First-principles data

Task: estimate the r²SCAN+rVV10 result for the neutral point defect Zn$_{i}$ in ZnVF$_5$ (C2/c) (supercell size: 28 atoms).
Answer: net μ$_{spin}$ per cell 10 μ_B and largest local magnetic moment (spin contribution) 2.086 μ_B